## CuGaW2O6 (space group No. 146)
MS-PBEl results
ΔE_f: -1.27 eV/atom

## Nb2WSi6 (space group No. 21)
PBEsol results
ΔE_f: -0.57 eV/atom

## chalcopyrite GaAlAs2 (space group I-42d)
optB88-vdW results
ΔE_f: -0.48 eV/atom

## Fr2KScI6 (space group No. 225)
PET-MAD-S 1.6 (machine-learned potential) results
ΔE_f: -1.78 eV/atom

## TaNb3CN3 (space group No. 99)
PBEsol results
ΔE_f: -1.03 eV/atom

## Se4I4Br3Cl (space group P1)
r2SCAN+D3(BJ) results
ΔE_f: -0.27 eV/atom

## ordered K2NaP0.5As0.5 (space group No. 187)
r2SCAN+SOC results
ΔE_f: -0.46 eV/atom

## ordered Sn0.25Ge0.125Si0.625 (space group No. 25)
rev-vdW-DF2 results
ΔE_f: 0.10 eV/atom

## NbRuB (space group No. 189)
WC results
remark: doubtful: it includes the strain energy of another functional's geometry
ΔE_f: -0.55 eV/atom

## Cd3Zn2S5 (space group R3m)
PET-OMat-S (machine-learned potential) results
ΔE_f: -0.69 eV/atom

## MgHf2C (space group No. 166)
optB88-vdW results
ΔE_f: -0.55 eV/atom

## AsSeCl (space group No. 12)
r2SCAN+D3(BJ) results
ΔE_f: -0.42 eV/atom

## Na2TeCl4I2 (space group No. 87)
SevenNet-0+D3(BJ) (machine-learned potential) results
ΔE_f: -1.17 eV/atom

## Cs2PbMnBr6 (space group No. 164)
HSE06 results
ΔE_f: -1.54 eV/atom

## MgSc3Co2 (space group No. 123)
PET-OMat-S (machine-learned potential) results
ΔE_f: -0.28 eV/atom

## BaAgAuF6 (space group No. 5)
PBEsol results
ΔE_f: -1.97 eV/atom

## Na2Li2HfO4 (space group C2/m)
MACE-MPA-0 (machine-learned potential) results
ΔE_f: -2.46 eV/atom

## PbMg3SeTe3 (space group No. 25)
r2SCAN results
ΔE_f: -0.91 eV/atom

## RhCuAl2 (space group Fm-3m)
PBEsol results
ΔE_f: -0.63 eV/atom

## In3Ga2Sb5 (space group R3m)
r2SCAN+SOC results
remark: doubtful: it includes the strain energy of another functional's geometry
ΔE_f: -0.22 eV/atom

## AlNbMo4 (space group No. 164)
PET-OMat-S (machine-learned potential) results
ΔE_f: -0.06 eV/atom

## CuMgPtSb (space group No. 216)
LDA results
ΔE_f: -0.28 eV/atom

## BaHfAs2 (space group No. 194)
r2SCAN results
ΔE_f: -1.29 eV/atom

## ordered Ba1.5Sr0.5CuO2Se (space group No. 107)
r2SCAN results
ΔE_f: -2.03 eV/atom